Task: estimate the PBEsol+DMFT result for MnTiBa2Se6 (P-3m1) (remark: not the ground state).
Answer: long-time d-shell moment in the paramagnet (maximum over sites) 2.973 μ_B and highest instantaneous on-site magnetic moment of the d electrons 3.239 μ_B